Computed values

crystal, space group, theory, result
monoclinic NaY2OsO6, P2_1/c, r2SCAN, electron density of states mass 6.9 m_e; effective density of conduction states at 300 K 4.5e+20 per cm³; distance to the next conduction band of its spin 0.08 eV; hole mass 5.2 m_e; hole density of states mass 5.8 m_e; effective density of valence states at 300 K 3.5e+20 per cm³
orthorhombic Ba2LaInO5, Cmc2_1, r2SCAN, bulk modulus 83 GPa
tetragonal Mg3HfIr4, P4/mmm, r2SCAN, plasma frequency 6.26 eV; rms Fermi velocity 8.51 ×10⁵ m/s; resistivity times mean free path 11.1 ×10⁻¹⁶ Ω m²; lowest plasma frequency 6.20 eV; highest plasma frequency 6.40 eV; resistivity times mean free path along best axis 11.0 ×10⁻¹⁶ Ω m²
orthorhombic ScZr2Fe, Pnma, r2SCAN, formation energy 0.06 eV per atom
orthorhombic BaIn3Ga, Cmcm, r2SCAN, formation energy -0.51 eV per atom
trigonal K3Sc(BO3)2, P-3m1, r²SCAN shifted to the HSE06 gap, onset of direct absorption at 1 per μm 5.79 eV; calculated onset above band gap 1.28 eV; onset of direct absorption at 10 per μm 6.21 eV; direct absorption at 589 nm 0.00 per μm; efficiency of an ideal solar cell 0.5 μm thick by direct absorption 0.0 %
tetragonal Ti5Ru, P4/mmm, r2SCAN, net magnetic moment 0.00 μB per atom
tetragonal Th2Zn, I4/mcm, r2SCAN, states at the Fermi level 0.91 per eV per atom